Simulation summary

1. Ta2W, slab cut parallel to the (001) plane, about 10 Å thick, with Nb for the outermost Ta: DFT-r2SCAN DOS within ~0.2 eV of EF 0.950 states/eV per atom
2. cubic HfPtCuIn [F-43m], (110) facet, 4.6 Å film: DFT-r2SCAN electron work function 4.33 eV